With PBE+D3(BJ), we obtain for GaInSe2Te [R3m, No. 160] a crystal density of 6.347 g/cm3, an average nearest-neighbor distance ⟨dNN⟩ of 2.726 Å, an a-axis lattice constant of 3.974 Å, a cell length c of 26.98 Å and an average nearest-neighbor distance at the 6-coordinate In site of 2.799 Å.

Calculations on ZrHfSrBaO6 [F-43m, No. 216] with PBE yield a crystal density of 6.674 g/cm3, an average nearest-neighbor distance ⟨dNN⟩ of 2.262 Å, an a-axis lattice constant of 8.377 Å and an average nearest-neighbor distance at the 3-coordinate Ba site of 2.962 Å.